First-principles data

PtF4 (space group Cmce); r²SCAN+rVV10; modulus of rigidity 21 GPa; tensile modulus 57 GPa
ZnCN2 (space group I-4m2); r²SCAN+rVV10; modulus of rigidity 17 GPa; tensile modulus 48 GPa
Sn3Pt2 (space group P63/mmc); r²SCAN; modulus of rigidity 35 GPa; tensile modulus 96 GPa
YCd2 (space group I4/mmm); r²SCAN; modulus of rigidity 27 GPa; tensile modulus 71 GPa
Ti4C3N (space group Pm-3m); r²SCAN; modulus of rigidity 210.4 GPa; tensile modulus 503 GPa
CdGeO3 ilmenite (space group R-3); r²SCAN; modulus of rigidity 61 GPa; tensile modulus 163 GPa
U2O3Cl4 (space group C2/m); r²SCAN+rVV10; modulus of rigidity 22 GPa; tensile modulus 56 GPa
NbFeO4 (space group P2/c); r²SCAN+U; modulus of rigidity 45.3 GPa; tensile modulus 125 GPa
FeB-type NiY; r²SCAN; modulus of rigidity 23 GPa; tensile modulus 64 GPa
InAu2Mg (space group Fm-3m); r²SCAN; modulus of rigidity 16 GPa; tensile modulus 46 GPa
Re2BaKO6 (space group P4/mmm); r²SCAN; modulus of rigidity 104 GPa; tensile modulus 267 GPa
Ti3Sc2B4N3 (space group P-3m1); GGA-PBE; modulus of rigidity 208 GPa; tensile modulus 483 GPa
Ga3Cu2NiHf3 (space group P-62m); r²SCAN; modulus of rigidity 86 GPa; tensile modulus 218 GPa
AuScSi (space group P-6m2); r²SCAN; modulus of rigidity 74 GPa; tensile modulus 185 GPa
V2MoSnH (space group Ama2); r²SCAN; modulus of rigidity 99 GPa; tensile modulus 254 GPa
Rh3La2Si (space group R-3m), nonmagnetic calculation; r²SCAN; modulus of rigidity 37 GPa; tensile modulus 102 GPa
Au7Pd2Sc3 (space group P4/mmm), nonmagnetic calculation; r²SCAN; modulus of rigidity 14 GPa; tensile modulus 40 GPa
In7Rh9Ba2 (space group P6mm), nonmagnetic calculation; r²SCAN; modulus of rigidity 49 GPa; tensile modulus 126 GPa
marcasite-type OsN2; GGA-PBE; modulus of rigidity 225.7 GPa; tensile modulus 560 GPa
TiVC2 (space group I41/amd); r²SCAN; modulus of rigidity 217 GPa; tensile modulus 521 GPa
TlZn4As3 (space group P4/mmm); r²SCAN+rVV10; modulus of rigidity 19 GPa; tensile modulus 49 GPa
PbTl4Se4 (space group P21/c); r²SCAN+rVV10; modulus of rigidity 10.8 GPa; tensile modulus 28.3 GPa
Rh2KP2 (space group I4/mmm); r²SCAN; modulus of rigidity 37 GPa; tensile modulus 92 GPa
MgB2C2 (space group Pnnm); r²SCAN; modulus of rigidity 127.2 GPa; tensile modulus 296 GPa
Sn3Zn5Ni8 (space group Pm-3m); r²SCAN; modulus of rigidity 37 GPa; tensile modulus 103 GPa
RuCr (space group Cmcm); r²SCAN; modulus of rigidity 93 GPa; tensile modulus 240 GPa
Bi3Cd4K (space group R-3m), nonmagnetic calculation; r²SCAN; modulus of rigidity 11 GPa; tensile modulus 29 GPa
La3Pd2Au2Zn4 (space group Immm); r²SCAN; modulus of rigidity 18 GPa; tensile modulus 50 GPa
Re3W2ScB4 (space group Pmmm); r²SCAN; modulus of rigidity 160 GPa; tensile modulus 412 GPa
WZnCu2O5 (space group P4/n); r²SCAN; modulus of rigidity 25.2 GPa; tensile modulus 70 GPa
Sn2Rh2Sc (space group P-3m1); r²SCAN; modulus of rigidity 57 GPa; tensile modulus 150 GPa
Os2LaB2 (space group Fddd); GGA-PBE; modulus of rigidity 62 GPa; tensile modulus 169 GPa